First-principles data

## Rb2ZnO2 in Cmcm
r2SCAN+rVV10 results
magnetic moment: 0.00 μB per atom

## Ruddlesden–Popper Nd2Ti2O5S2
r2SCAN results
remark: 4f moments left out
magnetic moment: 0.00 μB per atom

## Be2VO3F3 in P2_1
r2SCAN results
magnetic moment: 0.00 μB per atom

## K2NbSbO6 in R-3m
r2SCAN results
magnetic moment: 0.00 μB per atom

## Na2ZnBr4 in Pnma
r2SCAN+rVV10 results
magnetic moment: 0.00 μB per atom

## MoCoP in P4/nmm
r2SCAN results
magnetic moment: 0.01 μB per atom

## CaYAlO4 in I4mm
r2SCAN results
magnetic moment: 0.00 μB per atom

## Au3TaTe4 in P-43m
r2SCAN+rVV10 results
magnetic moment: 0.00 μB per atom

## MgS in Cmmm
r2SCAN+rVV10 results
magnetic moment: 0.00 μB per atom

## NaHg2TaF8 in P2/m
HSE06 results
magnetic moment: 0.00 μB per atom

## Pt2BiSb in P-6m2
r2SCAN results
magnetic moment: 0.00 μB per atom

## AlGeF5 in P21
r2SCAN results
magnetic moment: 0.00 μB per atom

## Ra3BaI8 in Pm-3m
r2SCAN+rVV10 results
magnetic moment: 0.00 μB per atom

## Pd4Cu3In in I4/mmm
r2SCAN results
magnetic moment: 0.00 μB per atom

## Ta3O7F in Amm2
r2SCAN+rVV10 results
magnetic moment: 0.00 μB per atom

## Ba2PdH5 in I4mm
r2SCAN results
magnetic moment: 0.00 μB per atom

## Sr2GeS4 in P2_1
r2SCANh results
magnetic moment: 0.00 μB per atom

## Be2AlF7 in P2_1
r2SCAN+rVV10 results
magnetic moment: 0.00 μB per atom

## Ti2Ta3 in R-3m
r2SCAN+rVV10 results
magnetic moment: 0.00 μB per atom

## Cs2RbKI4 in Pmm2
r2SCAN+rVV10 results
magnetic moment: 0.00 μB per atom

## La3Sn in P63/mmc
r2SCAN+rVV10 results
magnetic moment: 0.00 μB per atom

## Ca3NH in P3m1
r2SCAN+rVV10 results
magnetic moment: 0.00 μB per atom

## SrAg2Bi2 in P4/nmm
PBE results
magnetic moment: 0.00 μB per atom

## Pr3Nb2N6 in I4/mmm
r2SCAN results
remark: 4f moments left out
magnetic moment: 0.00 μB per atom